Calculated properties

When gaseous TaCl4(NiPr2) (name: tetrachloro(diisopropylamido)tantalum) is calculated with G0W0@ωB97X-D3(BJ)//ωB97X-D3(BJ) (remark: not checked against measurements), the electron binding energy of occupied level 25, numbered downward from the highest with degenerate levels taken together is 23.0 eV, the electron binding energy of occupied level 26, numbered downward from the highest with degenerate levels taken together is 23.9 eV, the electron binding energy of occupied level 27, numbered downward from the highest with degenerate levels taken together is 23.9 eV, the electron binding energy of occupied level 28, numbered downward from the highest with degenerate levels taken together is 24.4 eV, the electron binding energy of occupied level 29, numbered downward from the highest with degenerate levels taken together is 24.9 eV and the electron binding energy of occupied level 30, numbered downward from the highest with degenerate levels taken together is 25.8 eV. We ran LAK on r2SCAN geometries on an O atom (bonded to 1 In and 3 Zn; 3.31 Å from the defect) at an O vacancy holding one H (charge +1; as H on metal; the missing O was bonded to 1 In and 3 Zn; nearest metals Zn at 1.8 Å, In at 2.1 Å, Zn at 2.5 Å, Zn at 2.6 Å and Zn at 2.9 Å) in amorphous indium-zinc oxide (1:3 In:Zn) (remark: such values missed their lab check; a learned potential made the glass) and found that its C_Q (e²qQ/h) of ¹⁷O is -0.81 MHz. We ran RPBE on r2SCAN+rVV10 geometries on (001)-oriented polar orthorhombic ZrO₂ (space group Pca2_1) between short-circuited (0001)-oriented hafnium electrodes (thickness 8 cation layers, hcp-Hf strained to the film's in-plane lattice, single domain, abrupt interfaces, cubic fluorite as the polarization reference) (remark: the same calculation in HSE06 missed its lab check) and found that its electron injection barrier at the electrode from which the polarization points away is 0.60 eV, its electron barrier height for polarization directed toward the interface is 0.44 eV, its φ_Bp at the interface where P points from the electrode into the film is 3.33 eV and its Φ_p (P pointing toward the interface) is 3.48 eV. We ran LAK on r2SCAN geometries on an H that isn't a hydroxyl's at an O vacancy holding one H (charge 0; with one electron trapped on metals) in a-InGaZnO₄ cooled at a rate of 3 × 10¹² K/s (remark: not checked against measurements; a learned potential made the glass; such forms are almost never the stable ones; most sites may ionize in a larger cell; some sites aren't minima in HSE06; some sites have a separate and much higher structure than the next lower charge's) and found that its ¹H isotropic hyperfine coupling a_iso averaged over 13 sites is 75 MHz, its lowest ¹H A_iso among 13 sites is 6.0 MHz, its highest isotropic hyperfine constant a_iso of ¹H across 13 sites is 187 MHz, its 1σ width of the distribution of ¹H isotropic hyperfine couplings over 13 sites is 59 MHz, its ⟨A_iso⟩ for ¹H over the 3 sites bonded to 1 In plus 1 Ga is 52 MHz and its ⟨A_iso⟩ for ¹H over the 3 sites bonded to 1 In plus 1 Zn is 100 MHz. We ran DFT (r2SCAN) on a Zn atom (bonded to 5 O; 2.81 Å from the defect) at an O vacancy holding two H (charge +2; as one H on metal and a hydroxyl; the missing O was bonded to 3 Ga; nearest metals Ga at 1.9 Å, Ga at 2.0 Å, Ga at 2.1 Å, Zn at 3.0 Å and Ga at 3.1 Å) in amorphous Ga-Zn oxide (Ga:Zn = 5:1) (remark: not checked against measurements; a learned potential made the glass; without the cell's charged background, about 0.2 eV higher per unit of positive charge; with the core hole its sign may differ) and found that its Zn 1s XPS binding energy shift (initial-state approximation) referenced to the mean of all Zn sites in the defect-free film is 0.06 eV and its initial-state zinc 1s core-electron binding energy minus that of the same atom without the defect is -0.21 eV. We ran CCSD(T)//ωB97X-D3(BJ) on the gas-phase insertion reaction of SiHCl with SiH(CH₃)₃ giving CH₃SiH(CH₃)SiHClCH₃ (remark: the same calculation in ωB97M-V missed its lab check on activation energies) and found that its singlet TS enthalpy relative to isolated reactants (T = 298 K) is 73.5 kJ mol⁻¹. When the homogeneous gas-phase protolytic reaction between SiCl₃F and HF producing SiCl₂F₂ and HCl is calculated with transition-state theory with Eckart tunneling on r2SCAN-D4//ωB97X-D3(BJ) (remark: the same calculation in ωB97M-V missed its lab check on rates), the log10(k_∞/cm³ molecule⁻¹ s⁻¹) at 100 °C is -27.6, the log10(k_∞/cm³ molecule⁻¹ s⁻¹) at 200 °C is -24.5, the log10(k_∞/cm³ molecule⁻¹ s⁻¹) at 300 °C is -22.5 and the log10(k_∞/cm³ molecule⁻¹ s⁻¹) at 400 °C is -21.1. When Os migration by the vacancy mechanism in ZrC [Fm-3m] (on Zr's site, paired with a vacancy of Zr) is calculated with DFT (r2SCAN) (remark: this method missed its lab check; a lower path may be missing), the activation energy of diffusion at a fixed vacancy concentration is 3.29 eV. We ran r2SCAN+rVV10 on polar o-ZrO₂ co-doped on the cation sublattice with Sr (3.12%) and Mo (3.12%) (cell relaxed to zero stress, single Zr₃₀SrMoO₆₄ SQS, all units switched together through Pbcm, oxygen penetrating the cation planes) and found that its transition-state volume per cation is 33.36 Å³ and its calculated VBM–CBM gap (at the transition state) is 2.16 eV. When the gas-phase insertion reaction of SiF₂ with Ta(CH₃)₃Cl₂ giving Ta(SiF₂CH₃)(CH₃)₂Cl₂ is calculated with PW6B95-D3(BJ)//ωB97X-D3(BJ) (remark: the same calculation in ωB97M-V missed its lab check on transition metals' reaction enthalpies), the enthalpy change of the reaction at 298 K is -146.1 kJ mol⁻¹. We ran DFT (r2SCAN) on a fluorine–germanium defect pair (F(C)–Ge(Si)) in 4H-silicon carbide (global-minimum configuration found for each charge state) (remark: not checked against measurements) and found that its lowest eigenvalue of the elastic dipole tensor in charge state +3, with the Fermi level at the VBM (positive for lattice expansion) is 0.8 eV, its elastic dipole tensor, middle principal component, q = +3, E_F at VBM, positive if the defect expands the lattice is 15.1 eV and its largest principal value of the elastic dipole tensor in charge state +3 with the Fermi level at the VBM (positive for lattice expansion) is 17.2 eV. When a gain peak (mostly the antisymmetric C-H stretch of CH3 bonded to N; the lower in wavenumber of 2 such) in the infrared difference spectrum (after less before, reacting groups only, field normal to the surface, 20 cm-1 line width) of the step Hf(NMe2)4 → Hf(NMe2)3* + NMe2* on unpassivated Ge(100) reconstructed into asymmetric dimers with p(2×2) periodicity (A_cell = 1.3 nm²) is calculated with r2SCAN+rVV10 (remark: the product may have lower forms), the harmonic frequency is 3030 cm^-1. We ran RPBE//rev-vdW-DF2 on the dissociation step *CH₃N(CH₃)CH₂CH₂N(CH₂)CH₂ → *CH₃N(CH₃)CH₂CH₂NCH₂ + *CH₂ on the (110) facet of CoSi₂ terminated by both Co and Si (remark: not checked against measurements) and found that its ΔE_rxn (species adsorbed separately) is -1.20 eV. We ran r2SCAN on HSE06 geometries on an aluminum–gallium defect pair (Al(Hf)–Ga(Hf)) in HZO (HfZrO₄) [Pc, monoclinic] (polar orthorhombic phase, Hf and Zr in alternate (001) planes, charge -1, spin 1/2, about C1 symmetry, nucleus: O with 1 Ga at 1.90 Å, 1 Zr at 2.16 Å and 1 Hf at 2.22 Å, 2.91 Å from the atom with the most spin) (remark: this charge is never the stable one; in a test radical the isotropic part was over 25% off the all-electron value) and found that its Fermi contact hyperfine coupling a_iso of ¹⁷O is -6.37 MHz and its ¹⁷O anisotropic HFCC A_aniso (A∥ = A_iso + 2A_aniso) is -5.25 MHz. We ran PBE0-D3(BJ) on r2SCAN+rVV10 geometries on one triplet O2 molecule in amorphous phase of GeO₂ (at one cell's bottleneck, in a ring of 8 Ge and 8 O atoms, centred 1.44 Å from the nearest atom of the undisturbed glass, closest contact O to O 2.57 Å) (remark: not checked against measurements; a learned potential made the glass; bonds of the glass change; the search can miss sites where the gas takes an electron or reacts; the barrier is only a lower bound for its path) and found that its permeation activation energy E_P (maximum along the most favorable pathway through the glass, measured from the free gas) is 1.32 eV and its diffusion barrier (highest point on the lowest-barrier path through the glass, relative to the lowest-energy site) is 1.56 eV. We ran r2SCAN+rVV10 on the ligand transfer F* + AlH(CH3)2 → H* + AlF(CH3)2, which hands H to a top Si atom (originally bonded to 3 O and 1 F) on amorphous-phase SiO₂, θ(F) = 4.1 nm⁻² (A = 1.45 nm² per surface cell) (remark: one patch of a glass that a learned potential made; the surface is metastable, as it has a lower form) and found that its zero-point energy correction to the activation barrier, relative to the adsorbed state is 0.05 eV, its ΔZPE‡ (separated reactants → TS) is 0.10 eV, its ZPE correction to E_ads before reaction is 0.05 eV and its ZPVE correction to ΔE_rxn (separated products relative to separated reactants) is 0.05 eV. We ran r2SCAN+rVV10 on an S atom (in C2H5S; bonded to C, and to Al of the surface; accepting an H bond from O) of reacted EtSH (split into C2H5S (on Al) and H (on O)) on bare alpha-Al₂O₃ (1-102) (coverage = 0.82/nm2) (remark: other products may be lower) and found that its S-C bond distance is 1.83 angstrom, its d(S–Al_surf) is 2.31 angstrom, its r(H···A) as hydrogen-bond acceptor from O–H is 2.04 angstrom and its height h above the top non-H atom of the adsorbate-free slab is 2.0 angstrom. When the band of the bend of NH bonded to three Al (the 3rd highest in wavenumber of 4 such; 2 modes per cell) at the reacting site before the step N-H* + N-Hf(NH2)3* → (N)2Hf(NH2)2* + NH3 (earlier: HfCl4 binds at N-H and loses Cl as HCl, then NH3 replaces the grafted group's Cl with NH2, releasing HCl (three times)) on AlN(10-10) passivated with one NH₂ group on every outermost Al and one H atom on every outermost N (A_cell = 0.9 nm²) is calculated with rev-vdW-DF2, the intensity-weighted ⟨ν̃_harm⟩ is 913 cm^-1. When an N atom (in C7H12NOZr; bonded to 2 C and Zr, and to Hf of the surface) of the adsorbed product of the step O-Zr(C5H5)(NMe2)2* + H2O → O-Zr(C5H5)(NMe2)(OH)* + HNMe2 (earlier: ZrCp(NMe2)3 binds at O-H and loses NMe2 as HNMe2) on HfO₂(-111) (monoclinic, hydroxylated, 2.3 terminal OH nm⁻² + 2.3 bridging OH nm⁻²) (coverage = 0.76/nm2) is calculated with r2SCAN on r2SCAN+rVV10 geometries (remark: the product may have lower forms), the ground-state Bader charge of N is -1.29 e, the q_Bader(N) with the core hole (hole charge included) is -1.21 e and the core-hole-induced increase in the adsorbate's Bader electron count (overestimates CT) is 0.22. When Hf migration by the vacancy mechanism in zinc-blende GaP [F-43m] (path: the lowest for long-range travel, on Ga's site, paired with a vacancy of Ga, charge -2) is calculated with hybrid DFT (HSE06) (remark: not checked against measurements), the migration energy barrier is 2.16 eV. We ran LAK on r2SCAN geometries on MgZnO2 (Pmc21) with Sb on 3.12% of the Zn sites (6.6×10²⁰ cm⁻³) (ordered alloy, periodic array of neutral dopants, at the undoped r2SCAN lattice, site symmetry m, no spin-orbit coupling) (remark: not checked against measurements; another form is close in energy, and other methods may prefer it) and found that its E_F − E_C (rigid-band approximation, undoped host at the same electron concentration) is 0.740 eV and its D(E_F) for rigid bands of the pure host at matched electron density is 1.6e+21 per eV per cm³. We ran r2SCAN+rVV10 on HfO₂ in the orthorhombic Pbcn structure with 6.25% Ba and 6.25% W substitution on the cation sublattice (stress-free, Hf₂₈Ba₂W₂O₆₄ SQS supercell, one configuration) and found that its mean net Bader charge of Ba is 1.56 e, its mean net Bader charge of Hf is 2.73 e, its mean net Bader charge of W is 3.15 e and its mean net Bader charge of O is -1.34 e. When a hafnium–hafnium defect pair (Hf(La)–Hf(La)) in hexagonal lanthanum oxide [P-3m1, trigonal] (charge +1, spin 1/2, about C1 symmetry, nucleus: Hf with 5 O at 2.02 to 2.12 Å, part of the defect and with the most spin) is calculated with r2SCAN on HSE06 geometries (remark: this charge is never the stable one; the isotropic part lacks core polarization), the A_iso(¹⁷⁷Hf) is 8.51 MHz and the ¹⁷⁷Hf anisotropic hyperfine parameter b (A∥ = a + 2b) is 4.92 MHz. When Zn at the Ir/TiN coincidence phase boundary with (111) planes facing each other and Ti-terminated TiN (lowest-energy site, one solute atom per 1.02 nm², 16:13 surface unit cell match, twist angle 13.9°, TiN strain 0.8% and 0.8%) is calculated with DFT (r2SCAN) (remark: an idealized interface, with no sites tried inside the TiN), the solute-to-nearest-Ir distance for the Zn solute is 2.70 angstrom, the atoms-in-molecules (AIM) charge of the Zn solute atom is 0.67 e, the Hirshfeld spin moment of the Zn solute is 0.00 Bohr magnetons and the Voronoi cell volume of the Zn solute is 14.6 Å³.